{"compound": "Cu", "space_group": "#225", "system": "Sc replacing Cu at the peak of the γ-surface path for a 1/2[1-10] displacement on (110)", "method": "r²SCAN", "remark": "not checked against measurements; the reference site may not be converged", "segregation energy at the site closest to the fault plane (negative = bound) [eV]": -0.275}
{"compound": "antipolar orthorhombic (Pbca) Hf0.5Zr0.5O2 with Ge on 9.38% of the cation sites", "system": "stress-free, one quasi-random Zr15Hf14Ge3O64 cell", "method": "PBEsol", "remark": "not checked against measurements", "E − E_Pca2_1 [meV per formula unit]": 32.9}